Simulation summary

According to scalar-relativistic r²SCAN, a free pair of neutral vanadium and lanthanum atoms (lowest state found, head-on (180° c.m. scattering), c.m. energies) (remark: not checked against measurements) has an internuclear separation at closest approach for E = 300 eV of 0.855 Å, an internuclear separation at closest approach for E = 1000 eV of 0.612 Å and an internuclear separation at closest approach for E = 3000 eV of 0.4381 Å.

At the scalar-relativistic r²SCAN level, an isolated pair of neutral Li and Cr atoms (lowest electronic state found, head-on collision, by centre-of-mass energy) (remark: not checked against measurements) shows an internuclear separation at closest approach for E = 1 eV of 1.754 Å, an internuclear separation at closest approach for E = 3 eV of 1.496 Å, an internuclear separation at closest approach for E = 10 eV of 1.155 Å, an internuclear separation at closest approach for E = 30 eV of 0.877 Å, an internuclear separation at closest approach for E = 100 eV of 0.621 Å and an internuclear separation at closest approach for E = 300 eV of 0.4182 Å.

According to scalar-relativistic PBE0, a free pair of neutral ruthenium and rhodium atoms (lowest state found, head-on (180° c.m. scattering), c.m. energies) (remark: not checked against measurements) has an internuclear separation at closest approach for E = 1 eV of 1.765 Å, an internuclear separation at closest approach for E = 3 eV of 1.682 Å, an internuclear separation at closest approach for E = 10 eV of 1.530 Å, an internuclear separation at closest approach for E = 30 eV of 1.346 Å, an internuclear separation at closest approach for E = 100 eV of 1.122 Å and an internuclear separation at closest approach for E = 300 eV of 0.910 Å.

At the scalar-relativistic MP2 level, a free pair of neutral bromine and tellurium atoms (lowest state found, head-on (180° c.m. scattering), c.m. energies) (remark: not checked against measurements) shows an internuclear separation at closest approach for E = 1 eV of 1.963 Å, an internuclear separation at closest approach for E = 3 eV of 1.880 Å, an internuclear separation at closest approach for E = 10 eV of 1.710 Å, an internuclear separation at closest approach for E = 30 eV of 1.487 Å, an internuclear separation at closest approach for E = 100 eV of 1.192 Å and an internuclear separation at closest approach for E = 300 eV of 0.929 Å.

At the scalar-relativistic MP2 level, an isolated pair of neutral Ca and V atoms (lowest electronic state found, head-on collision, by centre-of-mass energy) (remark: not checked against measurements; far from CCSD(T), as second order isn't enough) shows an internuclear separation at closest approach for E = 10 eV of 1.461 Å.

At the scalar-relativistic LDA level, a free pair of neutral silicon and molybdenum atoms (lowest state found, head-on (180° c.m. scattering), c.m. energies) (remark: not checked against measurements) shows an internuclear separation at closest approach for E = 1 eV of 1.678 Å, an internuclear separation at closest approach for E = 3 eV of 1.612 Å, an internuclear separation at closest approach for E = 10 eV of 1.460 Å, an internuclear separation at closest approach for E = 30 eV of 1.258 Å, an internuclear separation at closest approach for E = 100 eV of 1.002 Å and an internuclear separation at closest approach for E = 300 eV of 0.756 Å.

According to scalar-relativistic Hartree-Fock, a free pair of neutral sulfur and xenon atoms (lowest state found, head-on (180° c.m. scattering), c.m. energies) (remark: not checked against measurements) has an internuclear separation at closest approach for E = 1000 eV of 0.588 Å and an internuclear separation at closest approach for E = 3000 eV of 0.3933 Å.

At the scalar-relativistic PBE0 level, a free pair of neutral cadmium and xenon atoms (lowest state found, head-on (180° c.m. scattering), c.m. energies) (remark: not checked against measurements) shows an internuclear separation at closest approach for E = 1 eV of 2.712 Å, an internuclear separation at closest approach for E = 3 eV of 2.315 Å, an internuclear separation at closest approach for E = 10 eV of 1.913 Å, an internuclear separation at closest approach for E = 30 eV of 1.582 Å, an internuclear separation at closest approach for E = 100 eV of 1.258 Å and an internuclear separation at closest approach for E = 300 eV of 1.000 Å.

At the scalar-relativistic Hartree-Fock level, a free pair of neutral oxygen and silver atoms (lowest state found, head-on (180° c.m. scattering), c.m. energies) (remark: not checked against measurements) shows an internuclear separation at closest approach for E = 1000 eV of 0.4556 Å and an internuclear separation at closest approach for E = 3000 eV of 0.2953 Å.

At the scalar-relativistic r²SCAN level, an isolated pair of neutral O and Hg atoms (lowest electronic state found, head-on collision, by centre-of-mass energy) (remark: not checked against measurements) shows an internuclear separation at closest approach for E = 1000 eV of 0.4982 Å and an internuclear separation at closest approach for E = 3000 eV of 0.336 Å.

At the scalar-relativistic Hartree-Fock level, a free pair of neutral chromium and mercury atoms (lowest state found, head-on (180° c.m. scattering), c.m. energies) (remark: not checked against measurements) shows an internuclear separation at closest approach for E = 1 eV of 2.408 Å, an internuclear separation at closest approach for E = 3 eV of 2.101 Å, an internuclear separation at closest approach for E = 10 eV of 1.769 Å, an internuclear separation at closest approach for E = 30 eV of 1.465 Å, an internuclear separation at closest approach for E = 100 eV of 1.140 Å and an internuclear separation at closest approach for E = 300 eV of 0.882 Å.

At the scalar-relativistic r²SCAN level, a free pair of neutral phosphorus and germanium atoms (lowest state found, head-on (180° c.m. scattering), c.m. energies) (remark: not checked against measurements) shows an internuclear separation at closest approach for E = 1000 eV of 0.4915 Å and an internuclear separation at closest approach for E = 3000 eV of 0.3252 Å.